First-principles data

Ca2CuZn4Si3 [P-4m2, tetragonal] | r2SCAN | E_f: -0.32 eV atom⁻¹
Sc5Te4 [I4/m, tetragonal] | r²SCAN+rVV10 | E_f: -1.16 eV atom⁻¹
ErAcNpO6 [P-31c] | r2SCAN | E_f: -3.54 eV atom⁻¹
Pt2Cu9Au [P4/mmm, tetragonal] | r2SCAN | E_f: -0.13 eV atom⁻¹
Li2ZrF6 [P-31m] | r2SCAN | E_f: -3.69 eV atom⁻¹
FrCoAmS3 [Cmcm, orthorhombic] | r²SCAN+rVV10 | E_f: -1.41 eV atom⁻¹
LaNiIn3 [Pnma] | r2SCAN | E_f: -0.50 eV atom⁻¹
Sr4Au3Ge [Pmm2, orthorhombic] | r2SCAN | E_f: -0.74 eV atom⁻¹
CuC2N8·H2O [C2/c] | r2SCAN | E_f: 0.10 eV atom⁻¹
TaFe2Ni9 [P4/mmm, tetragonal] | r2SCAN | E_f: -0.18 eV atom⁻¹
Ra2GdAmO6 [Fm-3m, cubic] | r2SCAN | E_f: -3.10 eV atom⁻¹
Ba3Zn2In4 [C2/m] | r2SCAN | E_f: -0.49 eV atom⁻¹
LaAcTh2Sb4 [P2/m] | r²SCAN+rVV10 | E_f: -1.31 eV atom⁻¹
CuAg2Zn3 [Cmmm] | r2SCAN | E_f: -0.04 eV atom⁻¹
Rb2TiPoS2 [Cmcm, orthorhombic] | r²SCAN+rVV10 | E_f: -1.41 eV atom⁻¹
FrCdAuS2 [Cmme, orthorhombic] | r²SCAN+rVV10 | E_f: -0.86 eV atom⁻¹
Fe2Co [Cmcm] | r2SCAN | E_f: -0.17 eV atom⁻¹
V2Rh5Ge [Pbam, orthorhombic] | r2SCAN | E_f: -0.49 eV atom⁻¹
Mn7(PO4)6 [P-1, triclinic] | r²SCAN+U | E_f: -2.37 eV atom⁻¹
K3Pa2PuSe6 [C2/m, monoclinic] | r²SCAN+rVV10 | E_f: -1.66 eV atom⁻¹
BaCaVF7 [P21/c, monoclinic] | r²SCAN+U | E_f: -3.83 eV atom⁻¹
ScRh2P2 [I4/mmm, tetragonal] | r2SCAN | E_f: -1.08 eV atom⁻¹
CsZn4(BO3)(PO4)2 [P21/m, monoclinic] | r2SCAN | E_f: -2.20 eV atom⁻¹
Zr2FePd9 [P4/mmm, tetragonal] | r2SCAN | E_f: -0.62 eV atom⁻¹
Zr3Ru4Sb [R-3m] | r2SCAN | E_f: -0.61 eV atom⁻¹
LaP5 (lanthanum pentaphosphide) [P21/m, monoclinic] | r2SCAN | E_f: -0.69 eV atom⁻¹
FePt2 [Cmcm] | r2SCAN | E_f: -0.28 eV atom⁻¹
Ti2FeGe2 [C2/m, monoclinic] | r2SCAN | E_f: -0.47 eV atom⁻¹
NaBiMnF6 [P-31c, trigonal] | r²SCAN+U | E_f: -2.79 eV atom⁻¹
Y8FeIn3 [P63mc, hexagonal] | r2SCAN | E_f: -0.37 eV atom⁻¹
Mg3Ir3Cu2B [P-62m, hexagonal] | r2SCAN | E_f: -0.35 eV atom⁻¹
LaAgSi [P-6m2, hexagonal] | r2SCAN | E_f: -0.58 eV atom⁻¹